Mg2CdZnTe4 in Amm2 | DFT (PBEsol) | conduction-band effective mass: 0.13 m₀